When Li2Mg2Mo3O8 (space group Cm) is calculated with PBEsol, the V/N is 9.7 A^3/atom.